{"compound": "B5 La3 Rh9 Si1", "space_group": "P-62m, hexagonal", "method": "LDA", "mass density [g/cc]": 9.65, "ΔE vs. competing phases [meV per atom]": 37, "density of states at the Fermi level [per eV per atom]": 0.40}
{"compound": "C2 Mo1 N1 Ti2", "space_group": "P21/m, monoclinic", "method": "r2SCAN", "mass density [g/cc]": 6.37, "crystal binding energy relative to isolated atoms [eV atom⁻¹]": 6.84, "density of states at the Fermi level [per eV per atom]": 0.284}
{"compound": "beta-Mg3As2", "space_group": "P-3m1", "method": "r2SCAN+rVV10", "mass density [g/cc]": 3.52, "ΔE vs. competing phases [meV per atom]": 20, "crystal binding energy relative to isolated atoms [eV atom⁻¹]": 3.07, "measured": "Mg3As2 (phase not stated): density 3.15 g/cm³ (298 K)"}
{"compound": "Sc4MgB4ON2", "space_group": "P3m1", "method": "r2SCAN", "mass density [g/cc]": 3.73, "ΔE vs. competing phases [meV per atom]": 55, "crystal binding energy relative to isolated atoms [eV atom⁻¹]": 6.20, "density of states at the Fermi level [per eV per atom]": 0.16}
{"compound": "Ta10Sb5As2Te", "space_group": "Pm", "method": "r2SCAN+rVV10", "mass density [g/cc]": 12.33, "ΔE vs. competing phases [meV per atom]": 15, "crystal binding energy relative to isolated atoms [eV atom⁻¹]": 6.21, "density of states at the Fermi level [per eV per atom]": 0.36}
{"compound": "S1 Te1", "space_group": "P3221, trigonal", "method": "r2SCAN+D4", "mass density [g/cc]": 4.53, "ΔE vs. competing phases [meV per atom]": 50}
{"compound": "Li3Se4 (lithium selenide)", "space_group": "P-6m2, hexagonal", "method": "r2SCAN+D4", "mass density [g/cc]": 3.86, "ΔE vs. competing phases [meV per atom]": 99, "density of states at the Fermi level [per eV per atom]": 0.36}
{"compound": "Ba3 Cl1 Ga1 S4", "space_group": "Pnma, orthorhombic", "method": "r2SCAN", "mass density [g/cc]": 4.26, "ΔE vs. competing phases [meV per atom]": -33, "crystal binding energy relative to isolated atoms [eV atom⁻¹]": 4.60}
{"compound": "LiAu intermetallic", "space_group": "Fm-3m, cubic", "system": "spin-restricted", "method": "HSE06", "mass density [g/cc]": 9.40}
{"compound": "B2 F8 Mg1", "space_group": "P-3m1, trigonal", "method": "r2SCAN", "mass density [g/cc]": 2.57, "ΔE vs. competing phases [meV per atom]": -42, "crystal binding energy relative to isolated atoms [eV atom⁻¹]": 5.21}
{"compound": "ScPt3B", "space_group": "P4mm", "method": "r2SCAN", "mass density [g/cc]": 14.18, "crystal binding energy relative to isolated atoms [eV atom⁻¹]": 6.35, "density of states at the Fermi level [per eV per atom]": 0.215}
{"compound": "Sr6Ni5O15 (strontium nickel oxide)", "space_group": "R-3, rhombohedral", "method": "r2SCAN+U", "mass density [g/cc]": 5.45, "ΔE vs. competing phases [meV per atom]": 5}
{"compound": "Al1 Li1 S4 Si1", "space_group": "Pc, monoclinic", "method": "r2SCAN+rVV10", "mass density [g/cc]": 2.20, "ΔE vs. competing phases [meV per atom]": 30, "crystal binding energy relative to isolated atoms [eV atom⁻¹]": 4.35}
{"compound": "Ba2SrPd2 intermetallic", "space_group": "R-3, rhombohedral", "method": "r2SCAN", "mass density [g/cc]": 5.57, "crystal binding energy relative to isolated atoms [eV atom⁻¹]": 3.33, "density of states at the Fermi level [per eV per atom]": 0.48}
{"compound": "Li1 Mo2 Na1 O12 V2", "space_group": "P-1, triclinic", "method": "r2SCAN+rVV10", "mass density [g/cc]": 3.98, "ΔE vs. competing phases [meV per atom]": -6, "crystal binding energy relative to isolated atoms [eV atom⁻¹]": 5.63}
{"compound": "NiCuAl2 intermetallic", "space_group": "P4/mmm, tetragonal", "method": "PBEsol", "mass density [g/cc]": 5.97, "ΔE vs. competing phases [meV per atom]": 17, "density of states at the Fermi level [per eV per atom]": 0.23}
{"compound": "MnCrVO6 (manganese chromium vanadium oxide)", "space_group": "P-421m, tetragonal", "method": "r2SCAN+U", "mass density [g/cc]": 4.89, "ΔE vs. competing phases [meV per atom]": 40}
{"compound": "PdPt2P6 (palladium platinum phosphide)", "space_group": "Pnnm, orthorhombic", "method": "r2SCAN+rVV10", "mass density [g/cc]": 7.88, "ΔE vs. competing phases [meV per atom]": 60, "crystal binding energy relative to isolated atoms [eV atom⁻¹]": 4.85, "density of states at the Fermi level [per eV per atom]": 0.03}
{"compound": "CsAlO2 (cesium aluminum oxide)", "space_group": "C2/c, monoclinic", "method": "r2SCAN", "mass density [g/cc]": 3.89, "ΔE vs. competing phases [meV per atom]": 144, "crystal binding energy relative to isolated atoms [eV atom⁻¹]": 5.12}
{"compound": "TiNbS4", "space_group": "C2/m", "method": "rev-vdW-DF2", "mass density [g/cc]": 3.93, "ΔE vs. competing phases [meV per atom]": 23, "density of states at the Fermi level [per eV per atom]": 0.40}
{"compound": "BeFeF4 (beryllium iron fluoride)", "space_group": "Cmcm, orthorhombic", "method": "r2SCAN+rVV10", "mass density [g/cc]": 3.48, "ΔE vs. competing phases [meV per atom]": 28, "crystal binding energy relative to isolated atoms [eV atom⁻¹]": 4.97}
{"compound": "Mn2Ru6N", "space_group": "P-3m1", "method": "r2SCAN", "mass density [g/cc]": 10.85, "crystal binding energy relative to isolated atoms [eV atom⁻¹]": 5.58, "density of states at the Fermi level [per eV per atom]": 0.685}
{"compound": "S1 Se8", "space_group": "C2, monoclinic", "method": "r2SCAN+rVV10", "mass density [g/cc]": 4.59, "ΔE vs. competing phases [meV per atom]": 13, "crystal binding energy relative to isolated atoms [eV atom⁻¹]": 2.73}
{"compound": "Cr2C (chromium carbide)", "space_group": "Pnnm, orthorhombic", "system": "spin-restricted", "method": "r2SCAN", "mass density [g/cc]": 6.67, "crystal binding energy relative to isolated atoms [eV atom⁻¹]": 4.80, "density of states at the Fermi level [per eV per atom]": 0.867}
{"compound": "LaY2C4", "space_group": "C2/m", "method": "vdW-DF3-opt2", "mass density [g/cc]": 4.79, "ΔE vs. competing phases [meV per atom]": 126, "density of states at the Fermi level [per eV per atom]": 0.46}
{"compound": "Hf1 S3 Se1 Sn2", "space_group": "Pnma, orthorhombic", "method": "r2SCAN+rVV10", "mass density [g/cc]": 5.74, "ΔE vs. competing phases [meV per atom]": 58, "crystal binding energy relative to isolated atoms [eV atom⁻¹]": 4.66}
{"compound": "Hf2TaRe3", "space_group": "P4332", "method": "r2SCAN", "mass density [g/cc]": 17.12, "ΔE vs. competing phases [meV per atom]": -12, "crystal binding energy relative to isolated atoms [eV atom⁻¹]": 7.65, "density of states at the Fermi level [per eV per atom]": 0.60}
{"compound": "Au2Sn", "space_group": "P-3m1", "method": "r2SCAN+rVV10", "mass density [g/cc]": 13.13, "crystal binding energy relative to isolated atoms [eV atom⁻¹]": 3.73, "density of states at the Fermi level [per eV per atom]": 0.332}
{"compound": "Mo2 N1 O6 Sc1", "space_group": "Pa-3, cubic", "method": "r2SCAN", "mass density [g/cc]": 3.05, "ΔE vs. competing phases [meV per atom]": 70, "crystal binding energy relative to isolated atoms [eV atom⁻¹]": 5.99}
{"compound": "Sr2RhCd intermetallic", "space_group": "Fm-3m, cubic", "method": "r2SCAN", "mass density [g/cc]": 5.94, "ΔE vs. competing phases [meV per atom]": 166, "crystal binding energy relative to isolated atoms [eV atom⁻¹]": 2.68, "density of states at the Fermi level [per eV per atom]": 0.63}
{"compound": "wolframite-type FeMoO4", "space_group": "P2/c, monoclinic", "method": "r2SCAN+U", "mass density [g/cc]": 5.54, "ΔE vs. competing phases [meV per atom]": 20, "measured": "FeMoO4 (β (MnMoO4 type, monoclinic), C2/m): density 4.368 g/cm³ (X-ray density)"}
{"compound": "Br4 O1 Os1 Tl1", "space_group": "C2/m, monoclinic", "method": "r2SCAN+rVV10", "mass density [g/cc]": 7.11, "ΔE vs. competing phases [meV per atom]": -9, "crystal binding energy relative to isolated atoms [eV atom⁻¹]": 3.47, "density of states at the Fermi level [per eV per atom]": 0.36}